When monoclinic CrF4Na2 (P2_1/c, monoclinic) is calculated with r²SCAN+U, the formation energy from the elements is -2.9 eV per atom.
When orthorhombic HO3P (P2_12_12_1, orthorhombic) is calculated with r²SCAN+rVV10, the formation energy from the elements is -1.9 eV per atom. In experiments on HO3P (phase not stated), the formation enthalpy is -228.2 kcal/mol (relative to white phosphorus).
We ran r²SCAN on orthorhombic copper(II) hydroxide iodate (Pnma, orthorhombic) and found that its formation energy from the elements is -0.6 eV per atom.
When K2LaBr5 (Pnma) is calculated with r²SCAN+rVV10, the formation energy from the elements is -2.2 eV per atom.